Simulation summary

| Compound | Case | Method | Result |
|---|---|---|---|
| Hdmap adsorbed on Al/Cu-terminated η2-CuAl(001) (axes b < c < a) | Hdmap: 1-dimethylamino-2-propanol | rev-vdW-DF2 | ΔE_ZPE,ads 0.04 eV; net adsorbate charge (Bader partitioning of the electron density) -0.27 e; change in work function due to adsorption of one adsorbate per 1.23 nm² -1.32 eV; largest harmonic frequency of the adsorbed species 3047 cm-1 |
| Ti(C6H6)2 adsorbed on Ti5Si3(0001) exposing both Si and Ti atoms | - | rev-vdW-DF2 | ΔE_ZPE,ads -0.03 eV; net adsorbate charge (Bader partitioning of the electron density) -0.60 e; change in work function due to adsorption of one adsorbate per 1.44 nm² -1.30 eV; largest harmonic frequency of the adsorbed species 3128 cm-1 |
| Ir(EtCp)(cod) adsorbed on Ir(100) | cod: 1,5-cyclooctadiene | rev-vdW-DF2 | ΔE_ZPE,ads -0.07 eV; net adsorbate charge (Bader partitioning of the electron density) 0.23 e; change in work function due to adsorption of one adsorbate per 1.86 nm² -1.59 eV; largest harmonic frequency of the adsorbed species 3099 cm-1 |
| HfF4 adsorbed on Si-terminated HfSi(210) (axes b < c < a) | - | rev-vdW-DF2 | ΔE_ZPE,ads 0.03 eV; net adsorbate charge (Bader partitioning of the electron density) -0.63 e; change in work function due to adsorption of one adsorbate per 1.07 nm² 0.53 eV; largest harmonic frequency of the adsorbed species 608 cm-1 |
| HF adsorbed on Al-terminated Ni2Al3(10-11) | - | rev-vdW-DF2 | ΔE_ZPE,ads 0.01 eV; net adsorbate charge (Bader partitioning of the electron density) -0.21 e; change in work function due to adsorption of one adsorbate per 1.21 nm² 0.02 eV; largest harmonic frequency of the adsorbed species 2847 cm-1 |
| CH3CH(CH3)NC(CH3)NC(CH3)CH3 surface species on a NiAl(100) slab with aluminum termination | - | rev-vdW-DF2 | ΔE_ZPE,ads 0.03 eV; net adsorbate charge (Bader partitioning of the electron density) -1.70 e; change in work function due to adsorption of one adsorbate per 1.49 nm² -0.73 eV; largest harmonic frequency of the adsorbed species 3116 cm-1 |
| c-C(CHCHO)CHCHCHCH/Rh(100) | - | rev-vdW-DF2 | ΔE_ZPE,ads -0.01 eV; net adsorbate charge (Bader partitioning of the electron density) -0.57 e; change in work function due to adsorption of one adsorbate per 1.16 nm² -0.73 eV; largest harmonic frequency of the adsorbed species 3103 cm-1 |
| Ni(iPr-dad)2 adsorbed on Ni/Si-terminated NiSi(010) (axes b < a < c) | iPr-dad: 1,4-diisopropyl-1,4-diazabutadiene | rev-vdW-DF2 | ΔE_ZPE,ads 0.01 eV; net adsorbate charge (Bader partitioning of the electron density) -1.44 e; change in work function due to adsorption of one adsorbate per 1.73 nm² -1.27 eV; largest harmonic frequency of the adsorbed species 3056 cm-1 |
| SiCl3CH3/MoSi2(110) (tetragonal phase, Mo/Si-terminated) | - | rev-vdW-DF2 | ΔE_ZPE,ads -0.01 eV; net adsorbate charge (Bader partitioning of the electron density) -0.87 e; change in work function due to adsorption of one adsorbate per 1.25 nm² 0.03 eV; largest harmonic frequency of the adsorbed species 3041 cm-1 |
| ZrF4 adsorbed on Al-terminated D023-ZrAl3(110) | - | rev-vdW-DF2 | ΔE_ZPE,ads 0.02 eV; net adsorbate charge (Bader partitioning of the electron density) -1.85 e; change in work function due to adsorption of one adsorbate per 1.47 nm² -0.03 eV; largest harmonic frequency of the adsorbed species 433 cm-1 |